Calculated properties

HISS gives a vacancy–Be defect pair (VAs–BeGa) in gallium arsenide (GaAs) (net spin moment of 1 μB for the +1 charge state and 0 μB for the 0, metastable (not ground-state) structure at +1 and 0) (remark: one charge is never the lowest (negative U); one vibration describes it poorly; such values missed their lab check) an effective harmonic phonon energy of the q = +1 potential energy curve in the +1/0 configuration coordinate diagram of 10 meV, a Huang–Rhys factor on the q = 0 potential energy surface, starting from the q = +1 structure of 58, an effective harmonic phonon energy of the q = 0 potential energy curve in the +1/0 configuration coordinate diagram of 12 meV and a FWHM at 0 K of the luminescence from electron capture by a centre of charge +1 of 0.13 eV. DD-r2SCAN gives a La monovacancy (VLa) in rhombohedral perovskite AlLaO<sub>3</sub> (N↑ − N↓ equivalent to 3 μB at q = 0 and 2 μB at q = -1) (remark: the spin is unsure; such values missed their lab check) an effective harmonic phonon energy of the q = 0 potential energy curve in the 0/-1 configuration coordinate diagram of 29 meV, a structural relaxation energy of the q = -1 state from the atomic positions of the q = 0 state of 1.40 eV, a Huang–Rhys factor on the q = -1 potential energy surface, starting from the q = 0 structure of 37, an effective harmonic phonon energy of the q = -1 potential energy curve in the 0/-1 configuration coordinate diagram of 32 meV and a FWHM at 0 K of the luminescence from electron capture by a centre of charge 0 of 0.57 eV.